Simulation summary

HPTeO5 (space group P-1) by DFT (r2SCAN) -> H 1s PDOS per atom integrated over occupied states 0.3, DOS-weighted average of E − E$_{VBM}$ over occupied H 1s states -7.68 eV, P 3p PDOS per atom integrated over occupied states 1.0, DOS-weighted average of E − E$_{VBM}$ over occupied P 3p states -6.60 eV, Te 5s PDOS per atom integrated over occupied states 1.8, DOS-weighted average of E − E$_{VBM}$ over occupied Te 5s states -9.58 eV
Ho$_{2}$Fe$_{17}$C$_{3}$ (space group R$\bar{3}$m) by DFT (r2SCAN) -> Ho 5d PDOS per atom integrated over occupied states 2.3, Ho 5d-band center vs. E$_{F}$ (occupied states) -2.84 eV, Fe 3d PDOS per atom integrated over occupied states 6.7, Fe 3d-band center vs. E$_{F}$ (occupied states) -2.64 eV, C 2p PDOS per atom integrated over occupied states 3.5, C 2p-band center vs. E$_{F}$ (occupied states) -4.55 eV
SrAgGaGe2 (space group I-4m2) by DFT (r2SCAN) -> Ge 4s PDOS per atom integrated over occupied states 1.4, Ge 4s-band center vs. E$_{F}$ (occupied states) -9.11 eV, Ge 4p PDOS per atom integrated over occupied states 3.2, Ge 4p-band center vs. E$_{F}$ (occupied states) -3.39 eV
TlAlO$_{2}$ (space group Fd$\bar{3}$m) by DFT (r2SCAN) -> Tl 6s PDOS per atom integrated over occupied states 1.7, DOS-weighted average of E − E$_{VBM}$ over occupied Tl 6s states -3.99 eV, Tl 6p PDOS per atom integrated over occupied states 0.6, DOS-weighted average of E − E$_{VBM}$ over occupied Tl 6p states -3.07 eV, Al 3p PDOS per atom integrated over occupied states 0.8, DOS-weighted average of E − E$_{VBM}$ over occupied Al 3p states -3.64 eV
Be$_{3}$Fe$_{4}$Si$_{3}$O$_{12}$Se (space group P2) by r²SCAN+U -> Fe 3d PDOS per atom integrated over occupied states 6.2, DOS-weighted average of E − E$_{VBM}$ over occupied Fe 3d states -3.47 eV, Si 3p PDOS per atom integrated over occupied states 0.9, DOS-weighted average of E − E$_{VBM}$ over occupied Si 3p states -5.98 eV, O 2p PDOS per atom integrated over occupied states 5.2, DOS-weighted average of E − E$_{VBM}$ over occupied O 2p states -4.52 eV
SrCu$_{2}$F$_{8}$ (space group I$\bar{4}$) by DFT (r2SCAN) -> Cu 3d PDOS per atom integrated over occupied states 8.8, DOS-weighted average of E − E$_{VBM}$ over occupied Cu 3d states -2.11 eV, F 2p PDOS per atom integrated over occupied states 5.6, DOS-weighted average of E − E$_{VBM}$ over occupied F 2p states -2.09 eV
La$_{3}$Ga$_{2}$Sn$_{2}$ (space group Immm) by DFT (r2SCAN) -> Ga 4p PDOS per atom integrated over occupied states 2.2, Ga 4p-band center vs. E$_{F}$ (occupied states) -2.64 eV, Sn 5s PDOS per atom integrated over occupied states 1.2, Sn 5s-band center vs. E$_{F}$ (occupied states) -7.51 eV, Sn 5p PDOS per atom integrated over occupied states 2.8, Sn 5p-band center vs. E$_{F}$ (occupied states) -2.22 eV
Fe$_{2}$GeSi (space group P4/mmm) by DFT (r2SCAN) -> Fe 3d PDOS per atom integrated over occupied states 7.2, Fe 3d-band center vs. E$_{F}$ (occupied states) -2.34 eV, Ge 4s PDOS per atom integrated over occupied states 1.3, Ge 4s-band center vs. E$_{F}$ (occupied states) -10.63 eV, Ge 4p PDOS per atom integrated over occupied states 2.8, Ge 4p-band center vs. E$_{F}$ (occupied states) -5.91 eV
Ba$_{2}$Sn$_{2}$As$_{2}$P (space group C2/m) by r²SCAN+rVV10 -> Ba 5p PDOS per atom integrated over occupied states 6.0, Ba 5p-band center vs. E$_{F}$ (occupied states) -13.40 eV, Sn 5s PDOS per atom integrated over occupied states 1.5, Sn 5s-band center vs. E$_{F}$ (occupied states) -7.08 eV, Sn 5p PDOS per atom integrated over occupied states 2.4, As 4s PDOS per atom integrated over occupied states 1.7
C$_{15}$H$_{16}$N$_{2}$S (space group P$\bar{1}$) by r²SCAN+rVV10 -> S 3p PDOS per atom integrated over occupied states 4.4, DOS-weighted average of E − E$_{VBM}$ over occupied S 3p states -1.14 eV
La$_{3}$CrAl$_{3}$Ge$_{2}$ (space group P$\bar{6}$2m) by DFT (r2SCAN) -> La 5d PDOS per atom integrated over occupied states 2.2, La 5d-band center vs. E$_{F}$ (occupied states) -2.31 eV, La 4f PDOS per atom integrated over occupied states 0.2, La 4f-band center vs. E$_{F}$ (occupied states) -1.64 eV, Cr 3d PDOS per atom integrated over occupied states 5.0, Cr 3d-band center vs. E$_{F}$ (occupied states) -2.11 eV
Pd$_{4}$InSb (space group Pnma) by DFT (r2SCAN) -> Sb 5s PDOS per atom integrated over occupied states 1.6, Sb 5s-band center vs. E$_{F}$ (occupied states) -10.26 eV, Sb 5p PDOS per atom integrated over occupied states 3.2, Sb 5p-band center vs. E$_{F}$ (occupied states) -4.56 eV
C$_{10}$H$_{22}$N$_{4}$S$_{2}$ (space group P2$_{1}$/c) by r²SCAN+rVV10 -> S 3p PDOS per atom integrated over occupied states 4.4, DOS-weighted average of E − E$_{VBM}$ over occupied S 3p states -1.51 eV
Y5Ge2O12 (space group C2/m) by DFT (r2SCAN) -> O 2p PDOS per atom integrated over occupied states 4.9, O 2p-band center vs. E$_{F}$ (occupied states) -1.75 eV
La5Si2BO13 (space group Pm) by DFT (r2SCAN) -> La 5d PDOS per atom integrated over occupied states 1.1, DOS-weighted average of E − E$_{VBM}$ over occupied La 5d states -2.64 eV, La 4f PDOS per atom integrated over occupied states 0.2, DOS-weighted average of E − E$_{VBM}$ over occupied La 4f states -1.70 eV, Si 3p PDOS per atom integrated over occupied states 0.8, DOS-weighted average of E − E$_{VBM}$ over occupied Si 3p states -4.33 eV
Y$_{2}$RuGa$_{4}$Ge$_{2}$ (space group I4/mmm) by DFT (r2SCAN) -> Y 4d PDOS per atom integrated over occupied states 2.2, Y 4d-band center vs. E$_{F}$ (occupied states) -2.60 eV, Ru 4d PDOS per atom integrated over occupied states 7.6, Ru 4d-band center vs. E$_{F}$ (occupied states) -2.45 eV, Ga 4s PDOS per atom integrated over occupied states 1.0, Ga 4s-band center vs. E$_{F}$ (occupied states) -6.73 eV
C$_{5}$H$_{4}$AgF$_{3}$N$_{2}$O$_{3}$S (space group C2/c) by r²SCAN+rVV10 -> Ag 4d PDOS per atom integrated over occupied states 9.8, DOS-weighted average of E − E$_{VBM}$ over occupied Ag 4d states -2.37 eV, C 2p PDOS per atom integrated over occupied states 2.3, DOS-weighted average of E − E$_{VBM}$ over occupied C 2p states -6.21 eV, O 2p PDOS per atom integrated over occupied states 4.8, DOS-weighted average of E − E$_{VBM}$ over occupied O 2p states -4.19 eV
Ti3Ni12Zn (space group P4/mmm) by DFT (r2SCAN) -> Ti 3d PDOS per atom integrated over occupied states 3.0, Ti 3d-band center vs. E$_{F}$ (occupied states) -2.79 eV, Ni 3d PDOS per atom integrated over occupied states 8.9, Ni 3d-band center vs. E$_{F}$ (occupied states) -2.09 eV, Zn 3d PDOS per atom integrated over occupied states 10, Zn 3d-band center vs. E$_{F}$ (occupied states) -7.23 eV
Pd$_{4}$Cu$_{3}$Sb$_{2}$ (space group C2/m) by DFT (r2SCAN) -> Pd 4d PDOS per atom integrated over occupied states 9.4, Pd 4d-band center vs. E$_{F}$ (occupied states) -3.29 eV, Cu 3d PDOS per atom integrated over occupied states 9.8, Cu 3d-band center vs. E$_{F}$ (occupied states) -2.82 eV, Sb 5s PDOS per atom integrated over occupied states 1.6, Sb 5s-band center vs. E$_{F}$ (occupied states) -10.24 eV
KSeO$_{2}$Cl (space group P2$_{1}$/m) by DFT (r2SCAN) -> K 3p PDOS per atom integrated over occupied states 6.0, DOS-weighted average of E − E$_{VBM}$ over occupied K 3p states -11.52 eV, Se 4p PDOS per atom integrated over occupied states 2.3, DOS-weighted average of E − E$_{VBM}$ over occupied Se 4p states -4.60 eV, Cl 3p PDOS per atom integrated over occupied states 5.5, DOS-weighted average of E − E$_{VBM}$ over occupied Cl 3p states -1.72 eV
LaAuZn4 (space group Cmcm) by DFT (r2SCAN) -> La 5d PDOS per atom integrated over occupied states 3.0, La 5d-band center vs. E$_{F}$ (occupied states) -2.11 eV, La 4f PDOS per atom integrated over occupied states 0.2, La 4f-band center vs. E$_{F}$ (occupied states) -1.66 eV, Au 5d PDOS per atom integrated over occupied states 9.7, Au 5d-band center vs. E$_{F}$ (occupied states) -5.08 eV
Ta$_{2}$ReBe$_{2}$ (space group P4/mbm) by DFT (r2SCAN) -> Ta 5d PDOS per atom integrated over occupied states 3.8, Ta 5d-band center vs. E$_{F}$ (occupied states) -2.32 eV, Re 5d PDOS per atom integrated over occupied states 5.8, Re 5d-band center vs. E$_{F}$ (occupied states) -2.49 eV
Ag$_{2}$HgCdF$_{8}$ (space group F222) by DFT (r2SCAN) -> F 2p PDOS per atom integrated over occupied states 5.7, DOS-weighted average of E − E$_{VBM}$ over occupied F 2p states -3.07 eV
C$_{3}$H$_{12}$N$_{12}$O$_{2}$ (space group P$\bar{1}$) by r²SCAN+rVV10 -> C 2p PDOS per atom integrated over occupied states 2.3, DOS-weighted average of E − E$_{VBM}$ over occupied C 2p states -5.74 eV, H 1s PDOS per atom integrated over occupied states 0.5, DOS-weighted average of E − E$_{VBM}$ over occupied H 1s states -6.43 eV, O 2p PDOS per atom integrated over occupied states 4.5, DOS-weighted average of E − E$_{VBM}$ over occupied O 2p states -3.06 eV